Simulation summary

compound; symmetry; method; remark; hole effective mass mh* harmonically averaged over directions [m₀]
Rb2AgCl7; I4/mmm; r²SCAN; doubtful; 0.835
LiNaAg2I4; I-42m; optB88-vdW; -; 0.718